Calculated properties

one-shot HSE06 on r2SCAN+rVV10 orbitals and geometries run on slab model of the antipolar orthorhombic Pbca ZrO2 (001) surface (free-standing, 6 cation layers), indexed on a 10.1 × 5.3 × 5.1 Å cell, at -1.5% biaxial strain, bare (remark: not checked against measurements; the k-mesh can miss a band edge) finished: ionisation energy (mean of both faces) = 7.67 eV, electron affinity (mean of both faces) = 2.65 eV, computed band gap (counting any surface states) = 5.0 eV